Simulation summary

When D019 WIr3 [P63/mmc] (+1.6% biaxial strain in the (11-20) plane, other dimensions held) is calculated with r2SCAN meta-GGA, the D(E) averaged from about 0.2 eV below to about 0.2 eV above E_F is 0.547 states/eV per atom, the E(ε) − E(0) is 20.38 meV per atom and the half-trace of the in-plane stress tensor (compression negative) is 13.53 GPa.
When Te2Zr3 [No. 139] ((001)-plane biaxial strain: +1.5%) is calculated with rev-vdW-DF2, the D(E) averaged from about 0.2 eV below to about 0.2 eV above E_F is 0.632 states/eV per atom, the E(ε) − E(0) is 6.309 meV per atom and the half-trace of the in-plane stress tensor (compression negative) is 2.718 GPa.
When SrAu2Ga2 [P4/nmm] (at 3 GPa) is calculated with DFT-LDA, the D(E) averaged from about 0.2 eV below to about 0.2 eV above E_F is 0.421 states/eV per atom.
When Ge4NiPd2Pt [No. 6] (uniaxial strain ε = +3% along [001]) is calculated with r2SCAN meta-GGA, the D(E) averaged from about 0.2 eV below to about 0.2 eV above E_F is 0.311 states/eV per atom, the E(ε) − E(0) is 5.238 meV per atom and the axial stress under uniaxial loading (tensile positive) is 3.619 GPa.
When L12 Pd3V ((001)-plane biaxial strain: +1%) is calculated with rSCAN (remark: doubtful: the cells may be in different spin or electronic states, so their differences needn't come from the stated change), the D(E) averaged from about 0.2 eV below to about 0.2 eV above E_F is 0.907 states/eV per atom, the average band velocity magnitude at E_F is 2.839 10⁵ m/s, the spin polarization near the Fermi level is 62.33 % and the largest local spin magnetic moment μ_spin is 1.700 μB.
When Co4ZnAl3 [P4/mmm] is calculated with DFT (PBEsol), the D(E) averaged from about 0.2 eV below to about 0.2 eV above E_F is 0.324 states/eV per atom, the Hill-averaged shear modulus G_H is 120.9 GPa, the Young's modulus E in the Hill approximation is 299.9 GPa, the C11 is 310.5 GPa, the C12 is 133.2 GPa and the C13 is 135.2 GPa.
When CaZn [No. 62] is calculated with r2SCAN meta-GGA, the D(E) averaged from about 0.2 eV below to about 0.2 eV above E_F is 0.704 states/eV per atom.
When ordered Rb2K0.5Na0.5As [No. 187] (fixed Rb4KNaSb2 cell) is calculated with DFT (PBEsol), the D(E) averaged from about 0.2 eV below to about 0.2 eV above E_F is 0.585 states/eV per atom.
We ran r2SCAN meta-GGA on CGe3Pb2Si2 [No. 35] and found that its D(E) averaged from about 0.2 eV below to about 0.2 eV above E_F is 0.345 states/eV per atom.
When MoCoNi2 [P4/mmm] is calculated with MS1, the D(E) averaged from about 0.2 eV below to about 0.2 eV above E_F is 1.385 states/eV per atom and the average band velocity magnitude at E_F is 2.114 10⁵ m/s.
When Ag4Co3Cu [No. 10] is calculated with r2SCAN meta-GGA, the D(E) averaged from about 0.2 eV below to about 0.2 eV above E_F is 0.509 states/eV per atom, the spin polarization near the Fermi level is -44.16 % and the largest local spin magnetic moment μ_spin is 2.068 μB.
We ran r2SCAN meta-GGA on GaNiW6 [No. 200] ((110)-plane biaxial strain: +1.2%) and found that its D(E) averaged from about 0.2 eV below to about 0.2 eV above E_F is 0.540 states/eV per atom, its E(ε) − E(0) is 6.287 meV per atom and its half-trace of the in-plane stress tensor (compression negative) is 5.549 GPa.
We ran DFT-LDA on BFe6GaIn [No. 174] (ferromagnetic configuration) and found that its D(E) averaged from about 0.2 eV below to about 0.2 eV above E_F is 0.860 states/eV per atom, its spin polarization near the Fermi level is -43.21 % and its largest local spin magnetic moment μ_spin is 2.297 μB.
We ran MS-PBEl on Pt2Sn3 [No. 194] and found that its D(E) averaged from about 0.2 eV below to about 0.2 eV above E_F is 0.326 states/eV per atom.
We ran HSE06 hybrid DFT on AuCu2GaS4 [No. 121] ((001)-plane biaxial strain: -2%) and found that its D(E) averaged from about 0.2 eV below to about 0.2 eV above E_F is 0.512 states/eV per atom.
When Pt3V2 [No. 71] ((100)-plane biaxial strain: +3%) is calculated with r2SCAN meta-GGA, the D(E) averaged from about 0.2 eV below to about 0.2 eV above E_F is 0.802 states/eV per atom, the E(ε) − E(0) is 41.16 meV per atom and the half-trace of the in-plane stress tensor (compression negative) is 14.59 GPa.
When Co4CrGa3 [No. 123] is calculated with optB88-vdW, the D(E) averaged from about 0.2 eV below to about 0.2 eV above E_F is 0.666 states/eV per atom, the spin polarization near the Fermi level is 61.05 % and the largest local spin magnetic moment μ_spin is 1.531 μB.
We ran DFT (PBEsol) on CaNi2Sb2 [No. 139] and found that its D(E) averaged from about 0.2 eV below to about 0.2 eV above E_F is 0.475 states/eV per atom.
We ran r2SCAN meta-GGA on NiRuW [No. 65] and found that its D(E) averaged from about 0.2 eV below to about 0.2 eV above E_F is 1.017 states/eV per atom.
We ran r2SCAN+rVV10 on ScMn2In4 [I4/mmm] and found that its D(E) averaged from about 0.2 eV below to about 0.2 eV above E_F is 0.601 states/eV per atom, its spin polarization near the Fermi level is -20.05 % and its largest local spin magnetic moment μ_spin is 3.853 μB.
When PtRhNiAl3 [P4mm] (+1.2% uniaxial strain along [110]) is calculated with BLYP, the D(E) averaged from about 0.2 eV below to about 0.2 eV above E_F is 0.402 states/eV per atom.
We ran DFT-LDA on Ce2CuRuSi2 [P-4m2] and found that its D(E) averaged from about 0.2 eV below to about 0.2 eV above E_F is 2.331 states/eV per atom, its spin polarization near the Fermi level is 24.64 % and its largest local spin magnetic moment μ_spin is 0.299 μB.
When Bi2ScSe4 [No. 166] is calculated with r2SCAN+rVV10, the D(E) averaged from about 0.2 eV below to about 0.2 eV above E_F is 0.436 states/eV per atom.
We ran MVS on In2Si2TiV3 [No. 156] and found that its D(E) averaged from about 0.2 eV below to about 0.2 eV above E_F is 0.573 states/eV per atom, its spin polarization near the Fermi level is 19.63 % and its largest local spin magnetic moment μ_spin is 0.762 μB.